Computed values

r²SCAN+rVV10 predicts that HfCp(NMe2)3 adsorbed on bare α-MoO3(010) (molecular adsorbate, areal density 0.77 nm⁻²) (remark: the gap nearly closes, so it's sensitive to the cell and method) has a shortest bond length between an Hf atom of the adsorbate and an O atom of the surface of 2.29 Å, a largest change in Hf-N bond length on adsorption of 0.124 Å and a largest change in Hf-C bond length on adsorption of -0.046 Å.
vdW-DF2 gives HfI4 adsorbed on Mo(110)-(2×1)-O with 0.5 ML O in threefold hollows (molecular adsorbate, areal density 0.89 nm⁻²) a shortest bond length between an Hf atom of the adsorbate and an O atom of the surface of 2.08 Å.
rev-vdW-DF2 gives Hf(OMe)4 adsorbed on W(110), with half a layer of O in threefold hollows (2×1) (molecular adsorbate, areal density 0.88 nm⁻²) a shortest bond length between an Hf atom of the adsorbate and an O atom of the surface of 2.16 Å.
rev-vdW-DF2 gives HfF4 adsorbed on Ru(0001), with a quarter layer of O in hcp hollows (2×2) (coverage 0.99 per nm², intact) a shortest bond length between an Hf atom of the adsorbate and an O atom of the surface of 2.20 Å.
vdW-DF2 gives HfF4/O-terminated TiN(111), the O filling every site of the would-be next N layer (molecular adsorbate, areal density 1.08 nm⁻²) (remark: partly dissociated, with a bond stretched by over 18%; an idealized termination; at best metastable, as a reacted form is lower in r2SCAN+rVV10; a bond of the surface opens) a shortest bond length between an Hf atom of the adsorbate and an O atom of the surface of 2.12 Å.
r²SCAN+rVV10 predicts that HfCl4 on hydroxylated rutile SnO2(110) (4.7 terminal OH, 4.7 bridging OH per nm²) (molecular adsorbate, areal density 0.78 nm⁻²) has a shortest bond length between an Hf atom of the adsorbate and an O atom of the surface of 2.19 Å, a shortest H-bond distance r(H···Cl), surface O-H donor of 2.04 Å and a largest change in Hf-Cl bond length on adsorption of 0.210 Å.
rev-vdW-DF2 gives HfCl4 on a (2×2)-O overlayer at fcc hollows on Ir(111), θ_O = 1/4 ML (molecular adsorbate, areal density 0.98 nm⁻²) a shortest bond length between an Hf atom of the adsorbate and an O atom of the surface of 2.13 Å.
r²SCAN+rVV10 predicts that HfCp(NMe2)3 adsorbed on bare monoclinic WO3(001) (molecular adsorbate, areal density 0.92 nm⁻²) (remark: the gap nearly closes, so it's sensitive to the cell and method) has a shortest bond length between an Hf atom of the adsorbate and an O atom of the surface of 2.16 Å, a largest change in Hf-N bond length on adsorption of 0.115 Å, a largest change in Hf-C bond length on adsorption of -0.054 Å and a largest change in C-N bond length on adsorption of -0.011 Å.
rev-vdW-DF2 predicts that HfI4 on an initially clean (110) surface of RuO2 (molecular adsorbate, areal density 0.85 nm⁻²) (remark: at best metastable, as a reacted form is lower in r2SCAN+rVV10) has a shortest bond length between an Hf atom of the adsorbate and an O atom of the surface of 2.07 Å.
r²SCAN+rVV10 predicts that Hf(OEt)4 adsorbed on Si(100)-(2×1), with one OH and one H on each dimer, and every OH on the same side of the row (molecular adsorbate, areal density 0.42 nm⁻²) (remark: partly dissociated, with a bond stretched by over 18%; a bond of the surface opens) has a shortest bond length between an Hf atom of the adsorbate and an O atom of the surface of 2.07 Å, a shortest bond length between an O atom of the adsorbate and an Si atom of the surface of 1.72 Å, a minimum H-bond length, surface O-H···O (H···acceptor distance) of 1.75 Å, a largest change in Hf-O bond length on adsorption of 0.456 Å, a largest change in C-O bond length on adsorption of 0.067 Å and a maximum change in C–C bond length upon adsorption of -0.013 Å.
r²SCAN+rVV10 predicts that HfCl4 adsorption on Si0.5Ge0.5(100), each dimer OH-terminated at Si and H-terminated at Ge, in an alternating (zigzag) arrangement along the row (molecular adsorbate, areal density 0.82 nm⁻²) (remark: one random arrangement of the alloy) has a shortest bond length between an Hf atom of the adsorbate and an O atom of the surface of 2.26 Å, a shortest H-bond distance r(H···Cl), surface O-H donor of 2.32 Å and a largest change in Hf-Cl bond length on adsorption of 0.057 Å.
r²SCAN+rVV10 gives Hf(OMe)4 adsorbed on amorphous SiO2 with 2.1 OSiMe3 and 2.1 OH per nm² (coverage 0.69 per nm², intact) (remark: one small patch, and a learned potential made the glass; the surface is metastable, as it has a lower form; at best metastable, as a reacted form is lower in r2SCAN+rVV10) a shortest bond length between an Hf atom of the adsorbate and an O atom of the surface of 2.39 Å, a largest change in Hf-O bond length on adsorption of 0.065 Å and a largest change in C-O bond length on adsorption of 0.017 Å.
r²SCAN+rVV10 predicts that HfCl4/α-Al2O3(0001), hydroxylated (terminal OH: 5.1 nm⁻², bridging OH: 5.1 nm⁻²) (molecular adsorbate, areal density 0.73 nm⁻²) (remark: a bond of the surface opens) has a shortest bond length between an Hf atom of the adsorbate and an O atom of the surface of 2.29 Å, a shortest H-bond distance r(H···Cl), surface O-H donor of 2.19 Å and a largest change in Hf-Cl bond length on adsorption of 0.146 Å.
r²SCAN+rVV10 predicts that HfCl4 on Ge(100)-(2×1) where every dimer carries one OH on one atom and one H on the other, the OH always on the same side of the row (molecular adsorbate, areal density 0.78 nm⁻²) (remark: at best metastable, as a reacted form is lower in r2SCAN+rVV10) has a shortest bond length between an Hf atom of the adsorbate and an O atom of the surface of 2.26 Å and a largest change in Hf-Cl bond length on adsorption of 0.129 Å.